Task: estimate the LC-ωPBE-D3(BJ)/SMD//B3LYP-D4 result for the aqueous oxidation of the Si-C bond of Si(OH)3-CH2SiH3 (a cluster model of SiC or SiCO) by H2SO5 (microsolvated by 3 additional waters, 1 M etchant with its components preassociated, oxidation via a stepwise route) (remark: this method missed its lab check).
Answer: Gibbs free energy barrier at 25 °C (largest rise from the reactants or any preceding minimum) 167.1 kJ/mol and log10 of the per-bond transition state theory rate in s⁻¹ at 25 °C with 1 M preformed etchant complex -16.5